Computed values

zinc-blende ZnTe, +1.2% shear deformation between [110] and [001] by HISS -> calculated smallest direct gap 2.611 eV, hole mass (harmonic mean over directions) 0.242 m_e, energy relative to the unstrained cell 0.425 meV/atom, shear stress 0.427 GPa; vs measured: unstrained ZnTe (F-43m): band gap 2.3 eV (300 K); unstrained ZnTe (zincblende, F-43m): hole mass 0.68 m_e (300 K)
cesium rhodium selenide CsRhSe2 in R-3m, No. 166 by LDA -> calculated band gap 0.73 eV